Task: estimate the PBEsol result for the (100) tetragonal AgCuIn2S4 surface (space group I-42m) (5.6 Å thick).
Answer: ionization energy 5.80 eV

Q: What does HSE06 give for tetragonal Y2IrIn (space group P4/mmm) (remark: doubtful)?
A: The density of states within about 0.2 eV of the Fermi level is 0.467 states/eV per atom.

Q: What does PET-OMat-S (machine-learned potential) give for LaIrGa3 (space group I4mm)?
A: The shear modulus (Hill average) is 25.20 GPa, the Young's modulus (Hill average) is 68.55 GPa, the elastic constant C11 is 117.2 GPa, the elastic constant C12 is 51.29 GPa, the elastic constant C13 is 68.07 GPa and the elastic constant C33 is 134.0 GPa.

Task: estimate the r2SCAN+D3(BJ) result for a neutral missing S atom (VS) in trigonal HfTaSSe3 (space group P3m1) (24-atom supercell, referenced to the pure elements).
Answer: defect formation energy 2.96 eV

Task: estimate the DD-r2SCANH result for orthorhombic Ti3Pt3GeSi2 (space group Imm2).
Answer: computed widest gap near the Fermi level 1.437 eV and computed gap between filled and empty levels 1.437 eV

Task: estimate the TASK result for the (110) tetragonal CrIr surface (space group P4/mmm) (16.8 Å thick) (remark: doubtful: the run may have ended in a false, metastable or unconverged electronic or spin state).
Answer: spin polarisation near the Fermi level 44.97 % and largest spin moment on one atom 3.722 μB

Q: What does r2SCAN give for the (100) surface of FrCuO2 (space group Cmcm) (11.0 Å film)?
A: The ionization energy is 3.61 eV.

Q: What does PBEsol give for tetragonal PdCu8 (space group I4/mmm)?
A: The density of states within about 0.2 eV of the Fermi level is 0.302 states/eV per atom.

Task: estimate the PBEsol result for the (010) monoclinic Y2CuAl3 surface (space group Cm) (4.4 Å thick).
Answer: surface energy 1.46 J/m2

Task: estimate the PBEsol result for neutral Ag on the Au site (AgAu) in trigonal Au3Ag7Al (space group P3) (33-atom supercell, referenced to the pure elements).
Answer: defect formation energy 0.17 eV

Q: What does PBEsol give for monoclinic Al2PN (space group Cm)?
A: The mean electron mass is 0.26 m_e.

Q: What does HSE06 give for the (101) tetragonal Sc5RhAg4 surface (space group P4/mmm) (13.0 Å thick)?
A: The density of states within about 0.2 eV of the Fermi level is 0.551 states/eV per atom.

Q: What does PBEsol give for ZrTi2V (space group P4/mmm)?
A: The computed band gap is 0.00 eV.

Q: What does HSE06 give for In replacing Cu (InCu) in L12 AuCu3 (In doping level: 4.17%)?
A: The density of states within about 0.4 eV of the Fermi level is 0.239 states/eV per atom.

Q: What does PBEsol give for Cd replacing Ir (CdIr) (next to 3 Ir and 7 Si) in monoclinic Ir4Si5 (space group P21/m) (1-in-16 replacement)?
A: The density of states within about 0.4 eV of the Fermi level is 0.175 states/eV per atom.

Q: What does PBEsol give for the (110) surface of FeNiZn2 (space group P4/mmm) (7.4 Å film)?
A: The density of states within about 0.2 eV of the Fermi level is 0.588 states/eV per atom, the spin polarisation near the Fermi level is -32.73 % and the largest spin moment on one atom is 2.508 μB.

Q: What does r2SCAN give for neutral Mg on the Ag site (MgAg) in rhombohedral Mg4Ag3 (space group R-3) (cell size N_atoms = 28) (remark: doubtful)?
A: The density of states within about 0.4 eV of the Fermi level is 0.304 states/eV per atom.

Q: What does optB88-vdW give for Pb replacing In (PbIn) (site 2 of 2) in orthorhombic ordered In0.75Ga0.25As (space group Pmm2) (1-in-12 replacement) (remark: doubtful: it includes the strain energy of another functional's geometry)?
A: The substitution energy is 0.93 eV.

Q: What does SevenNet-0 (machine-learned potential) give for orthorhombic MgAuO2 (space group Cmmm)?
A: The shear modulus (Hill average) is 41.77 GPa, the Young's modulus (Hill average) is 112.8 GPa, the Poisson's ratio (Hill average) is 0.350, the longitudinal speed of sound in a polycrystal is 4.648 km/s, the transverse speed of sound in a polycrystal is 2.232 km/s and the elastic Debye temperature is 321.6 K.

Q: What does r2SCAN give for V substituting for Ti (next to 2 As, 3 Ga and 10 Ti) in Ti10Ga3As3 (space group P-62m) (1 in 20)?
A: The lattice constant a is 7.545 Å, the lattice constant c is 5.184 Å, the mean distance from the doped site to its 15 nearest neighbours is 3.013 Å and the change in volume per atom is -0.382 %.

Task: estimate the HSE06 result for the (10-11) trigonal CaMg2P2O8 surface (space group P-3) (3.8 Å thick).
Answer: mean distance to the nearest neighbour 1.673 Å, distance between the film's outermost nuclei 2.050 Å and shortest distance between two atoms 1.517 Å

Task: estimate the MS-B86bl result for a neutral Ga vacancy (5-fold site) in LaRhNiGa2 (space group P4/nmm) (30-atom cell).
Answer: density of states within about 0.4 eV of the Fermi level 0.581 states/eV per atom

Task: estimate the r2SCAN result for orthorhombic HfW2RuO8 (space group Cmm2).
Answer: energy of formation -2.26 eV/atom

Task: estimate the r2SCAN+SOC result for the (100) tetragonal SnGe4C surface (space group I-4m2) (H-capped slab of thickness 7.6 Å).
Answer: work function 4.04 eV